Calculated properties

When the indium-indium pair (In(Si)–In(Si)) in Si (charge -1, spin 1/2, about D3d symmetry, nucleus: Si with 4 Si at 2.34 to 2.36 Å, 5.83 Å from the atom with the most spin, mean of 6 alike) is calculated with PBEsol on HSE06 geometries, the net spin within the atom's Voronoi cell is 0.014 electrons.